Simulation summary

compound; space group; method; ML-potential formation energy E_form [eV atom⁻¹]; MLIP energy relative to the mixture of competing phases of other compositions [meV atom⁻¹]; pressure predicted by a machine-learning interatomic potential for the DFT-relaxed cell [GPa]
TiBe; Pm-3m; the learned potential PET-OMATPES (at r²SCAN+rVV10's structures); -0.173; 23; 0.8